[DFT (r2SCAN)] PdTl2F4 [C2/m, No. 12]: calculated least direct gap with spin-orbit coupling = 2.07 eV
[r2SCAN+rVV10] Tl3Ca2Cl7 [Cmmm]: nearest neighbours (Ca–Cl) = 2.59 Å, nearest neighbours (Tl–Cl) = 3.46 Å
[r2SCAN+rVV10] Zr3SbS8 [R-3m]: interband ε2 (3 eV) = 6.9, interband ε2 (5 eV) = 8.3
[DFT (r2SCAN)] La3Co2Zn9 [Immm]: magnetic moment = 0.00 μB per atom
[r2SCAN+U shifted to the HSE06 gap] V2Ni2O7 [C2/m, No. 12]: refractive index at 589 nm (at 27° from a) = 2.33, refractive index at 589 nm (along b) = 2.43, refractive index at 589 nm (at 15° from c) = 2.43
[DFT (r2SCAN)] Al6AuRu5 [Immm, No. 71]: formation energy = -0.74 eV per atom
[DFT (r2SCAN)] AuScP2 [P4/nmm, No. 129]: mean interband ε2 from 800 to 2500 nm = 21
[hybrid DFT (HSE06)] AlKCs2As2 [Ibam, No. 72]: calculated band gap = 1.57 eV
[DFT (r2SCAN)] Sc4AuGaO [Cmcm]: nearest neighbours (Sc–O) = 2.16 Å, nearest neighbours (Sc–Au) = 2.63 Å, nearest neighbours (Sc–Ga) = 2.74 Å
[r2SCAN+rVV10] C12H16B2CaO6 [P-1, No. 2]: distance to the next valence band = 0.01 eV
[DFT (r2SCAN)] CuSc6C4 [Cmcm, No. 63]: absorption of a small sphere in water (400 to 700 nm) = 18 μm²/μm³, absorption of a small sphere in water (700 to 1350 nm) = 5.6 μm²/μm³
[r2SCAN+U] MnBa2Si2O7Cl [P4bm, No. 100]: energy above hull = 0.0 meV/atom, density = 4.50 g/cm³
[DFT (r2SCAN)] NpTbK2O6 [Fm-3m, No. 225]: distance to the next conduction band = 0.80 eV, hole mass = 2.3 m_e, hole density of states mass = 23 m_e, effective density of valence states at 300 K = 2.8e+21 per cm³, distance to the next valence band = 0.00 eV
[r2SCAN+rVV10] YCa2Se3 [Immm, No. 71]: field gradient Vzz (Ca) = -0.31 ×10²¹ V/m², field gradient's asymmetry (Ca) = 0.29, quadrupole coupling size (Ca) = 0.307 MHz, highest NQR line (Ca) = 0.065 MHz, field gradient Vzz (Y) = 1.73 ×10²¹ V/m², field gradient's asymmetry (Y) = 0.30
[DFT (r2SCAN)] RuMg4Y9 [P63/mmc, No. 194]: magnetisation = 0.035 T, spin polarisation at Fermi level = -5 %
[DFT (r2SCAN)] MgZrNiPt [F-43m]: bulk modulus = 146 GPa
[DFT (r2SCAN)] Rh3H8 [Pm-3m, No. 221]: nearest neighbours (Rh–H) = 1.81 Å
[DFT (r2SCAN)] Ga4AgNi3La2 [P-4m2, No. 115]: states at the Fermi level = 0.73 per eV per atom
[DFT (r2SCAN)] Ga3Ru4Mo [I4/mmm, No. 139]: shear modulus = 107 GPa, Young's modulus = 280 GPa, Poisson ratio = 0.31, density = 10.7 g/cm³, hydrostatic bulk modulus = 249 GPa, universal anisotropy index = 0.00
[DFT (r2SCAN)] FeIrAl2 [I4/mmm]: magnetic moment = 0.22 μB per atom
[DFT (r2SCAN)] ordered Hf0.5Zr0.5Pd3 [P63/mmc, No. 194]: colour CIELAB (L*) = 81, colour CIELAB (a*) = -3, colour CIELAB (b*) = -3, colour CIELAB (C*) = 4
[r2SCAN+rVV10] C4H8CdO6 [P21/c]: nearest neighbours (H–O) = 0.97 Å, nearest neighbours (H–C) = 1.09 Å, nearest neighbours (C–O) = 1.25 Å, nearest neighbours (Cd–O) = 2.25 Å
[DFT (r2SCAN)] Sn2K2Ge2O7 [P-3m1, No. 164]: nearest neighbours (Ge–O) = 1.75 Å, nearest neighbours (Sn–O) = 2.09 Å, nearest neighbours (K–O) = 2.85 Å
[DFT (r2SCAN)] ZnSnB2O6 [R-3, No. 148]: electron effective mass = 0.54 electron masses